Computed values

With r²SCAN+rVV10, we obtain for the reaction AlHMe2 → AlMe2* + H* (dissociative adsorption) on clean (111) surface of Ir (1.02 nm² cell) (remark: not checked against measurements; other bonds change too) an E_rxn (product vs. separated reactants) of -3.90 eV.

Calculations on the reaction HfCp(OMe)3 → Hf(C5H5)(OMe)2* + OMe* (HfCp(OMe)3 = (cyclopentadienyl)trimethoxohafnium) at a full inhibitor layer of butanethiol (bound by BuSH → C4H9* + S* + ½ H2; 2.7 per nm²) on W(110) (clean surface) (1.48 nm² cell) with optB88-vdW//r²SCAN+rVV10 (remark: not checked against measurements; the inhibitors move aside, over an unknown barrier) yield a reaction energy with the products still adsorbed, referenced to the separated reactants of -0.12 eV.

Calculations on WOF4* + SiH3* → WOF3* + SiH3F* on tetragonal WSi2(112) (Si termination) with r²SCAN+rVV10//rev-vdW-DF2 (remark: this method puts whole depositions too far uphill) yield a ΔE_rxn (species adsorbed separately) of -1.40 eV.

With rev-vdW-DF2, we obtain for the CH3O* → HCHO* + H* step on the Si-terminated PtSi(011) slab (axes b < a < c) (remark: not checked against measurements) a ΔE_rxn (species adsorbed separately) of 0.15 eV.

With PBE0-D3(BJ) on r²SCAN+rVV10 geometries, we obtain for the reaction Hf-O + H2O → Hf-OH + H-O of one molecule with one Hf-O bond in a-HfO2 (lowest found in a search over such bonds) (remark: the same calculation in r2SCAN+rVV10 missed its lab check on reaction energies; a learned potential made the glass; the search is unsure in glasses with a metal; the attacked bond doesn't fully break) a ΔEr with respect to the isolated gas molecule and the empty glass host (exothermic if < 0) of -1.35 eV.

With optB88-vdW//rev-vdW-DF2, we obtain for the surface reaction Al(CH3)2BrCl_ads → Al(CH3)2Br_ads + Cl_ads on Al3Sc(111), Al/Sc termination (remark: this method puts whole depositions too far uphill) a ΔE_rxn (species adsorbed separately) of -0.27 eV.

With r²SCAN+rVV10//rev-vdW-DF2, we obtain for the reaction cyclo[C(CH3)CH2CHCHCHCH]* → PhMe* + H* on Mo(110) (remark: not checked against measurements) a ΔE_rxn (species adsorbed separately) of -0.97 eV.

With r²SCAN on r²SCAN+rVV10 geometries, we obtain for the reaction Si-N + HBr → Si-Br + H-N of one molecule with one Si-N bond in amorphous Si2N2O (at one 1.76 Å bond picked as typical, with the attacked Si bonded to 1 O and 3 N, and the leaving N to 3 Si at angles of 134° and 139° to the bond) (remark: the same calculation in r2SCAN+rVV10 missed its lab check on reaction energies; a learned potential made the glass; the molecule splits at another bond first) a ΔEr with respect to the isolated gas molecule and the empty glass host (exothermic if < 0) of 2.39 eV.

With RPBE//rev-vdW-DF2, we obtain for the reaction CCCC* → 2 C2* on Si-terminated MnP-type RhSi(011) (axes b < a < c) (remark: not checked against measurements) a ΔE_rxn (species adsorbed separately) of 0.87 eV.

With ωB97M-V//r²SCAN+rVV10, we obtain for the reaction [CH3O3S]* + MoO2Cl2 → Cl* + [CH3O3S]MoO2Cl at a full inhibitor layer of methanesulfonic acid (bound by MeSO3H + OH* → CH3SO3* + H2O; 3.6 per nm²) on amorphous Al2O3 surface with an OH density of 7.2 nm⁻² (1.11 nm² cell) (remark: not checked against measurements; one patch of a glass that a learned potential made; the slab has a lower form) an overall reaction energy, separated reactants to separated products of 0.95 eV.

With RPBE//rev-vdW-DF2, we obtain for the reaction OSiO* → SiO* + O* on Ru/Si-terminated CsCl-type RuSi(110) (remark: not checked against measurements; the surface itself rearranges; a pose that displaces a surface atom is lower) a ΔE_rxn (species adsorbed separately) of 0.86 eV.

Calculations on CO2* → CO* + O* on the Si-terminated CoSi2(111) surface with RPBE//rev-vdW-DF2 (remark: not checked against measurements) yield a ΔE_rxn (species adsorbed separately) of -0.35 eV.

With r²SCAN+rVV10//rev-vdW-DF2, we obtain for Pt(111): C2H2* → 2 CH* (remark: not checked against measurements) a ΔE_rxn (species adsorbed separately) of -0.79 eV.

With r²SCAN+rVV10//rev-vdW-DF2, we obtain for CHOH* → HCO* + H* on Ru(0001) (remark: not checked against measurements) a ΔE_rxn (species adsorbed separately) of -0.69 eV.

With r²SCAN+rVV10//rev-vdW-DF2, we obtain for the reaction Mo((CH3)3CNH)N* → Mo((CH3)3CN)N* + H* on Mo/N-terminated β-Mo2N(001) (remark: this method puts whole depositions too far uphill; the program warned about an electronic state) a ΔE_rxn (species adsorbed separately) of -0.14 eV.

With r²SCAN+rVV10//rev-vdW-DF2, we obtain for adsorbed NbF5 + adsorbed Si → adsorbed NbF4 + adsorbed SiF on Si-terminated NbSi2(10-12) (remark: this method puts whole depositions too far uphill) a ΔE_rxn (species adsorbed separately) of -0.95 eV.

With RPBE//rev-vdW-DF2, we obtain for CH2CHO* → CH2CO* + H* on Cu(111) (remark: not checked against measurements) a ΔE_rxn (species adsorbed separately) of 0.38 eV.

Calculations on the decomposition of SiF3I* into SiF3* and I* over Ni/Si-terminated NiSi(010) (lattice constants ordered b < a < c) with rev-vdW-DF2 (remark: not checked against measurements) yield a ΔE_rxn (species adsorbed separately) of -1.27 eV.

With rev-vdW-DF2//r²SCAN+rVV10, we obtain for the reaction PH3(g) → PH2* + H* (dissociative adsorption) at neighbouring atoms of two dimers in one row (bare Si and bare Si) on clean (001) surface of silicon with 2×1 periodicity (2.36 nm² cell) (remark: not checked against measurements; the path was followed in a higher electronic state) an E_rxn (product vs. separated reactants) of -1.84 eV.

Calculations on the reaction ZrI3* → ZrI2* + I* on Si-terminated ZrSi2(021) (axes c < a < b) with optB88-vdW//rev-vdW-DF2 (remark: this method puts whole depositions too far uphill) yield a ΔE_rxn (species adsorbed separately) of -0.13 eV.

Calculations on NH2* → NH* + H* on Rh(111) with r²SCAN+rVV10//rev-vdW-DF2 (remark: not checked against measurements; the slab's lower magnetic state isn't used) yield a ΔE_rxn (species adsorbed separately) of -0.34 eV.

Calculations on the reaction OMe* + SiMe3(NMe2) → NMe2* + SiMe3(OMe) (SiMe3(NMe2) = (dimethylamino)trimethylsilane) on α-cristobalite SiO2(101) with 4.9 OCH3 per nm² (1.63 nm² cell) with HSE06-D3(BJ)//r²SCAN+rVV10 (remark: not checked against measurements) yield a reaction energy with the products still adsorbed, referenced to the separated reactants of -0.43 eV, an overall reaction energy, separated reactants to separated products of 0.00 eV and a product desorption energy of 0.43 eV.

Calculations on cyclo[C(CH3)CH2CH2CH2CH]* → cyclo[C(CH3)CH2CH2CHCH]* + H* on the Sc/Si-terminated ScSi(010) surface (axes c < a < b) with r²SCAN+rVV10//rev-vdW-DF2 (remark: not checked against measurements; the program warned about an electronic state) yield a ΔE_rxn (species adsorbed separately) of -0.22 eV.

Calculations on the reaction B-O + HCl → B-Cl + H-O of one molecule with one B-O bond in BPSG (Si28B6P4O75 model, Si:B:P = 14:3:2) (at one 1.35 Å bond picked for a low product, with the attacked B bonded to 3 O, and the leaving O to 1 B and 1 Si at an angle of 134° to the bond) with r²SCAN+rVV10 (remark: this method missed its lab check on reaction energies; the glass is a bond-switching model; the attacked bond doesn't fully break) yield a ΔEr with respect to the isolated gas molecule and the empty glass host (exothermic if < 0) of -0.51 eV.

Calculations on the reaction SiH3CH3(g) → SiH2CH3* + H* (dissociative adsorption) at neighbouring atoms of two dimers in one row (bare Ge and bare Ge) on clean (001) surface of silicon with 2×1 periodicity (2.36 nm² cell) with rev-vdW-DF2//r²SCAN+rVV10 (remark: not checked against measurements; a state with two lone dangling bonds may have a lower, spin-polarized form) yield an E_rxn (product vs. separated reactants) of -1.15 eV.

Calculations on the reaction OH* → H* + O* on Si-terminated C54-TiSi2(111) with RPBE//rev-vdW-DF2 (remark: not checked against measurements) yield a ΔE_rxn (species adsorbed separately) of -0.43 eV.

Calculations on the reaction Al(CH3)* → Al* + CH3* on Al-terminated RuAl(100) with rev-vdW-DF2 (remark: this method puts whole depositions too far uphill) yield a ΔE_rxn (species adsorbed separately) of -0.21 eV.

With optB88-vdW//rev-vdW-DF2, we obtain for the reaction Ti(N(CH3)2)3(NH2)(Cp)* → Ti(N(CH3)2)3Cp(NH)* + H* on N/Ti-terminated TiN(100) (remark: this method puts whole depositions too far uphill) a ΔE_rxn (species adsorbed separately) of 0.43 eV.

Calculations on the reaction Al(C2H5)(Cp)* → Al(Cp)* + C2H5* on Al-terminated Al3Ti(110) with RPBE//rev-vdW-DF2 (remark: this method puts whole depositions too far uphill) yield a ΔE_rxn (species adsorbed separately) of -0.29 eV.

With r²SCAN+rVV10//rev-vdW-DF2, we obtain for the reaction SiH4* → SiH3* + H* on Co/Si-terminated CoSi(100) precovered with 8.5 Cl per nm² (1.17 nm² cell) (remark: not checked against measurements; the surface itself rearranges; the slab's lower magnetic state isn't used) a ΔE_rxn (species adsorbed separately) of -0.10 eV.

With r²SCAN on r²SCAN+rVV10 geometries, we obtain for the reaction Al-N + HBr → Al-Br + H-N of one molecule with one Al-N bond in a-AlN (at one 1.87 Å bond picked as typical, with the attacked Al bonded to 4 N, and the leaving N to 3 Al at angles of 110° and 114° to the bond) (remark: the same calculation in r2SCAN+rVV10 missed its lab check on reaction energies; a learned potential made the glass; other bonds change too; the search is unsure in glasses with a metal; the molecule falls apart with no barrier; the attacked bond doesn't fully break) a ΔEr with respect to the isolated gas molecule and the empty glass host (exothermic if < 0) of 3.74 eV.

Calculations on the reaction AlH2(Cp)* → AlH(Cp)* + H* on Al-terminated θ-CuAl2(001) with rev-vdW-DF2 (remark: this method puts whole depositions too far uphill) yield a ΔE_rxn (species adsorbed separately) of 0.18 eV.